DFT results

1. a free-standing (211) film of 5 cation layers cut from antipolar orthorhombic (Pbca) Hf0.5Zr0.5O2, indexed on a 10.0 × 5.2 × 5.1 Å cell, Hf and Zr in alternate planes, with 4 H2O taken up on each face per 90 Å² cell: PBEsol on r2SCAN+rVV10 geometries (remark: not checked against measurements) ΔE vs. bulk m-phase (P21/c) and free H2O at 0 K 122.3 meV per cation, E_rel of the parent crystal (reference: bulk monoclinic P21/c) 40.9 meV per cation
2. freestanding HfO2 membrane with (010) faces and 6 cation layers, derived from the monoclinic P21/c polymorph, H2O uptake: 1 per 26 Å² per face: LDA on r2SCAN+rVV10 geometries (remark: not checked against measurements) ΔE vs. bulk m-phase (P21/c) and free H2O at 0 K 163.7 meV per cation
3. freestanding ZrO2 membrane with (-111) faces and 3 cation layers, derived from the monoclinic P21/c polymorph, H2O uptake: 4 per 44 Å² per face: PBEsol on r2SCAN+rVV10 geometries (remark: not checked against measurements) ΔE vs. bulk m-phase (P21/c) and free H2O at 0 K -224.9 meV per cation